First-principles data

[r2SCAN] LuTaN2O in Ima2: electron band mass = 0.48 m_0
[r2SCAN] ordered In1.5Al0.5O3 in R3: electron band mass = 0.24 m_0
[PBEsol+U] BeAg2TiO4 in I-42m: electron band mass = 0.44 m_0
[r2SCAN] Zr4Ni4AlGaSb2 in I-4 (remark: doubtful): electron band mass = 0.66 m_0
[r2SCAN] ordered BCl0.5Br2.5 in Pm: electron band mass = 2.51 m_0
[MS2] Cs2CaClI3 in Immm: electron band mass = 0.53 m_0
[r2SCAN] Al2BPAs2 in P3m1: electron band mass = 0.17 m_0
[r2SCAN] Ag3NbO4 in Imm2 (remark: doubtful: it relaxed to a cell whose proportions differ from the given one's by over 8%): electron band mass = 1.40 m_0